Computed values

ScAu₂Zn₂Ga₂ (space group R3̄m)
functional: r²SCAN
permittivity at 633 nm (ε1): -4.8
permittivity at 633 nm (ε2): 18